Computed values

Calculations on C22H8NiO6S12 in P21/c with r²SCAN+D3(BJ) yield a minimum distance from C to its nearest neighbors of 1.080 Å and a d_max from C to its first coordination shell of 1.460 Å.

Calculations on Pb3ZnSSe3 in Cm (keeping the Pb3CdSSe3 lattice) with hybrid DFT (HSE06) yield an incompressibility of 17 GPa.

Calculations on Co2PtCu in P4mm (keeping the Co2NiCu lattice) with hybrid DFT (HSE06) yield a DOS within ~0.2 eV of E_F of 0.293 states/eV per atom, a spin polarization near E_F of -23.10 % and a maximum local spin moment of 2.078 Bohr magnetons.

Calculations on CsRbLa2O4 in P-6m2 (-3% uniaxial strain along [1-100], other dimensions held) with hybrid DFT (HSE06) yield a mean nearest-neighbour (NN) spacing of 2.569 Å, a minimum distance from O to its nearest neighbors of 2.422 Å and a d_max from O to its first coordination shell of 2.453 Å.

With MACE-MPA-0 (machine-learned potential), we obtain for Ni5Co2Ag4 in Cm an enthalpy of formation of 0.27 eV per atom.

Calculations on ordered Ge0.75Si0.25C in P-6m2 (uniaxial [11-20] strain of +2%, laterally clamped) with evGW@r²SCAN yield a theoretical smallest direct gap of 2.141 eV.

With rev-vdW-DF2, we obtain for Ag2ZrCl6 in R-3 (remark: doubtful) a harmonic average of the effective mass of holes over crystal directions of 2.013 m_0.

Calculations on Rb2NaNF6 in Fm-3m with hybrid DFT (HSE06) yield a volume of 14.3 Å³ per atom.

With hybrid DFT (HSE06), we obtain for ordered GaP0.875Sb0.125 in I-42m ((001) in-plane biaxial strain of +0.8%) an a-axis lattice constant of 5.585 Å, a c-axis length of 22.00 Å, a ρ_calc of 4.338 g/cm3, a mean nearest-neighbour (NN) spacing of 2.390 Å, a minimum distance from Sb to its nearest neighbors of 2.570 Å and a d_max from Sb to its first coordination shell of 2.570 Å.

Calculations on KNaZn3O4 in Cm with DFT (LDA) (remark: doubtful: it includes the strain energy of another functional's geometry) yield an enthalpy of formation of -1.82 eV per atom.

Calculations on EuAgAl3 in I4mm with hybrid DFT (HSE06) yield a frequency of the lowest Γ-point optical mode (negative values denote imaginary frequencies) of 88.13 1/cm.

Calculations on SrVS3 in Pm-3m (keeping the SrSiS3 lattice) with vdW-DF2 yield a DOS within ~0.2 eV of E_F of 0.923 states/eV per atom, a spin polarization near E_F of 81.74 %, a second-order elastic constant C11 of 62.13 GPa, a second-order elastic constant C12 of 62.10 GPa, a second-order elastic constant C44 of 29.16 GPa and a maximum local spin moment of 1.375 Bohr magnetons.

Calculations on Ag10Au2In3Ga in Pmmm with MACE-MPA-0 (machine-learned potential) (remark: without LO-TO splitting) yield a top zone-centre optical mode of 146 1/cm.

With DFT (r2SCAN), we obtain for TiVCSi in P-3m1 (under uniaxial strain of -0.8% in the [0001] direction) an a-axis lattice constant of 3.004 Å, a c-axis length of 12.25 Å, a ρ_calc of 4.819 g/cm3, a mean nearest-neighbour (NN) spacing of 2.188 Å, a minimum distance from V to its nearest neighbors of 2.041 Å and a d_max from V to its first coordination shell of 2.041 Å.

With DFT (r2SCAN), we obtain for Ti2ZnN in R-3m (under uniaxial strain of +0.8% in the [1-100] direction) a c-axis length of 19.93 Å, a ρ_calc of 5.585 g/cm3, a mean nearest-neighbour (NN) spacing of 2.252 Å, a minimum distance from Ti to its nearest neighbors of 2.074 Å, a d_max from Ti to its first coordination shell of 2.084 Å and a ⟨ε_⊥⟩ of -0.191 %.

With vdW-DF2, we obtain for Ta3FePt in Cmme a net spin moment of 0.35 Bohr magnetons per atom.

Calculations on CTe2 in P42/mnm (at 2 GPa) with LDA+SOC (remark: doubtful: the gap is so narrow that the bands may be inverted) yield a CBM effective mass of 0.45 m_0.

With SevenNet-l3i5+D3(BJ) (machine-learned potential), we obtain for Rb5RhTeO2 in P4/mmm (remark: without LO-TO splitting) a top zone-centre optical mode of 612 1/cm.

With DFT (r2SCAN), we obtain for KUF6 in R-3 a maximum local spin moment of 0.874 Bohr magnetons.

With SevenNet-0 (machine-learned potential), we obtain for Ti5C2N3 in Immm (-3% biaxial strain in the (001) plane) a volume of 9.5 Å³ per atom.

With MACE-MPA-0 (machine-learned potential), we obtain for LaNdBiO2 in P4/mmm a volume of 23.1 Å³ per atom.

With vdW-DF2, we obtain for SbAl2NAs2 in Imm2 (remark: doubtful: it includes the strain energy of another functional's geometry) an enthalpy of formation of -0.18 eV per atom.

Calculations on NiAuAg4 in P4/mmm with DFT (r2SCAN) yield a ρ_calc of 9.993 g/cm3, a mean nearest-neighbour (NN) spacing of 2.588 Å, an a-axis lattice constant of 4.152 Å, a c-axis length of 6.624 Å and a mean Ag-site bond distance (CN = 9) of 2.817 Å.

Calculations on Ta3Al in P4/mmm with optB88-vdW (remark: doubtful) yield an average Fermi velocity of 3.439 10⁵ m/s.